Calculated properties

1. C₄Hf₈N in R3̄m, #166, Hᵢ center: DFT-r2SCAN binding energy of a single interstitial H atom 0.63 eV, partial atomic volume of a single added H atom -0.3 Å3, change in total magnetization of the cell upon insertion of one H atom 0.00 Bohr magnetons
2. Fe₃Ni in P4/mmm, #123: DFT-r2SCAN volume per atom 11.6 Å3/atom